The Vac_{C}-H_{i} complex in 4H-SiC (4H, k site of the C sublattice, charge state 0 with S = 1/2, near-Cs symmetry) was studied in DD-PBE0 on HSE06 geometries, where its sum of C atomic spin populations equals 0.26 electrons, its sum of H atomic spin populations equals 0.15 electrons and its sum of Si atomic spin populations equals 0.59 electrons. F on C's site in C (space group Fd-3m) (charge +2, spin 1/2, about C3v symmetry) was studied in PBEsol on HSE06 geometries, where its sum of C atomic spin populations equals 0.94 electrons and its sum of F atomic spin populations equals 0.06 electrons. Within DD-PBE0 on HSE06 geometries, the C_{O}-N_{O} complex in monoclinic HfO2 (net charge +2, electron spin 1/2, host O sites with 3 bonds to Hf averaging 2.08 Å and 3 averaging 2.08 Å, symmetry close to C1) is found to have a sum of C atomic spin populations of 0.41 electrons, a sum of Hf atomic spin populations of 0.23 electrons, a sum of N atomic spin populations of 0.22 electrons and a sum of O atomic spin populations of 0.14 electrons. Within PBEsol on HSE06 geometries, a C_{Si} center in alpha-quartz SiO2 (space group P3_221, no. 154) (charge state +1, total spin 1/2, approximate point group C1) is found to have a sum of C atomic spin populations of 0.00 electrons, a sum of O atomic spin populations of 1.01 electrons and a sum of Si atomic spin populations of -0.01 electrons.